Computed values

Calculations on the Lu_{Y} defect (12-fold site) in Cu4Si4Y3 [C2/m] (1 in 9) with PBEsol yield a cell parameter a of 7.651 Å, a length of lattice vector b of 13.50 Å, a cell length c of 4.083 Å, an average distance from the impurity site to the 12 nearest atoms of 2.915 Å and a relative change in mean atomic volume of -0.544 %.